First-principles data

formula  space group  case  theory  average DOS within approximately ±0.4 eV of the Fermi level [states/eV per atom]
orthorhombic Al7Ni5Ca  Imm2  neutral antisite Al on the Ni sublattice (Al(Ni)) (next to 6 Al and 4 Ni), simulation box of 26 atoms  HSE06  0.295